DFT results

1. MgO (space group No. 225), H-H pair (H(i)–H(i)), charge -1, spin 1/2, about D2h symmetry, nucleus: Mg with 6 O at 2.05 to 2.12 Å, 3.88 Å from the atom with the most spin, mean of 4 alike: HSE06 hybrid DFT (remark: this charge is never the stable one; the isotropic part lacks core polarization) principal ²⁵Mg hyperfine value (smallest in size) -0.38 MHz, principal ²⁵Mg hyperfine value (middle in size) -0.44 MHz, principal ²⁵Mg hyperfine value (largest in size) -0.70 MHz
2. β-Si3N4, Mg-O pair (Mg(Si)–O(N)), charge 0, spin 1/2, on the N site with 3 Si at a mean 1.74 Å, about C1 symmetry, nucleus: Mg with 3 N at 1.91 to 2.00 Å and 1 O at 1.96 Å, part of the defect, 2.0 Å from the atom with the most spin: HSE06 hybrid DFT (remark: the isotropic part lacks core polarization) principal ²⁵Mg hyperfine value (smallest in size) 2.77 MHz, principal ²⁵Mg hyperfine value (middle in size) 3.20 MHz, principal ²⁵Mg hyperfine value (largest in size) 3.40 MHz
3. α-quartz SiO2, Mg-P pair (Mg(Si)–P(Si)), charge 0, spin 1/2, about C1 symmetry, nucleus: Mg with 4 O at 1.83 to 1.99 Å, part of the defect, 1.99 Å from the atom with the most spin: HSE06 hybrid DFT (remark: HSE06, which gave the structure, may spread the hole too far; the isotropic part lacks core polarization) principal ²⁵Mg hyperfine value (smallest in size) 2.90 MHz, principal ²⁵Mg hyperfine value (middle in size) 3.54 MHz, principal ²⁵Mg hyperfine value (largest in size) 3.59 MHz
4. wurtzite GaN, Mg-vacancy pair (Mg(Ga)–V(Ga)), charge -1, spin 3/2, about C1 symmetry, nucleus: Mg with 4 N at 2.01 to 2.06 Å, part of the defect, 2.01 Å from the atom with the most spin: HSE06 hybrid DFT (remark: the isotropic part lacks core polarization) principal ²⁵Mg hyperfine value (smallest in size) 0.93 MHz, principal ²⁵Mg hyperfine value (middle in size) 1.31 MHz, principal ²⁵Mg hyperfine value (largest in size) 1.42 MHz